First-principles data

| Crystal | Symmetry | Case | Functional | Electron affinity (EA) [eV] |
|---|---|---|---|---|
| sodium ferrite (NaFeO2) | R-3m | (11-20)-oriented surface, 4.3 Å thick film | RPBE | 2.98 |
| B1 lithium chloride | - | (110)-oriented surface, 9.1 Å thick film | RPBE | 1.59 |